At the rev-vdW-DF2 level, the dissociation of adsorbed Si$_2$H$_6$ into SiH$_3$SiH$_2$* and H* on Rh(211) bearing 1.7 hexafluoroacetylacetonate per nm² (1.78 nm² cell, hfac: hexafluoroacetylacetonate) (remark: this method missed its lab check on clean surfaces' barriers; the layer rearranges into a higher form than its reference, and a lower one may exist; an adsorbate has partly split; an adsorbed state may be short-lived; the layer has a lower arrangement that the search missed; the search may have missed a lower arrangement of the layer; the saddle is mainly another motion than the bond's breaking) shows a reverse E$_a$ relative to isolated adsorbed products of 3.18 eV.
At the harmonic transition-state theory on r2SCAN+rVV10//rev-vdW-DF2 level, Hf(NH)F₃* → Hf(HF)NF₂* on Hf/N-terminated HfN(100) (remark: the same calculation in rev-vdW-DF2 missed its lab check on barriers; probably too high; no saddle, and the path may rise further) shows a log10 k$_f$(200 °C) in s⁻¹ of -20.2, a log10 k$_f$(300 °C) in s⁻¹ of -14.2 and a log10 k$_f$(400 °C) in s⁻¹ of -10.0.
According to rev-vdW-DF2, adsorbed HCO → adsorbed CH + adsorbed O on η2-CuAl(001) with Al/Cu termination, lattice axes labelled so that b < c < a (remark: this method missed its lab check) has a forward activation barrier from the adsorbed reactant of 0.62 eV.
According to HSE06, the $\mathrm{Mg_{Ga}}$-$\mathrm{v_{As}}$ complex in GaAs (charge +1, spin 1/2, about C3v symmetry, nucleus: Ga with 4 As at 2.47 to 2.49 Å, 3.82 Å from the atom with the most spin, mean of 3 alike) (remark: this charge is never the stable one; not fully relaxed; the isotropic part lacks core polarization) has a ⁶⁹Ga A-tensor eigenvalue of least magnitude of 12.9 MHz, an intermediate-magnitude principal value of the ⁶⁹Ga hyperfine tensor of 13.3 MHz and a largest-magnitude principal value of the ⁶⁹Ga hyperfine tensor of 17.4 MHz.